Calculated properties

β-silicon nitride (P6<sub>3</sub>/m, no. 176), biaxially strained by -1.6% in the (10-10) plane by HSE06@PBE -> calculated band gap 5.99 eV [lab value: unstrained Si3N4 (amorphous): band gap = 5.0 eV (approximate value)]
Sb4Se3Te3, sheet, +3% biaxial strain in its plane by DFT (PBEsol) -> calculated band gap 0.34 eV